First-principles data

## Sr₄ScNbO₈ in C2/m, under uniaxial strain of +1% in the [010] direction, other dimensions fixed
PBE results
strain-induced change in total energy: 0.976 meV atom⁻¹
σ (uniaxial, tension positive): 2.224 GPa

## W3MoO12 in P4, -1.5% biaxial strain in the (001) plane
PBE results
remark: doubtful
lattice constant c: 8.190 Å
strain component in the direction normal to (001): 0.827 %